First-principles data

Task: estimate the r2SCAN on HSE06 geometries result for a H–F defect pair (H_i–F_O) in cubic Y2O3 (Ia-3) (charge -1, spin 1/2, about C1 symmetry, nucleus: Y with 6 O at 2.25 to 2.38 Å, 3.75 Å from the atom with the most spin) (remark: hardly checked against measurements for such a metal; the orbital term is left out, and may be large; the isotropic part lacks core polarization).
Answer: isotropic part of the ⁸⁹Y hyperfine tensor -17.9 MHz and axial component b of the ⁸⁹Y hyperfine tensor (where A∥ = a + 2b) -2.83 MHz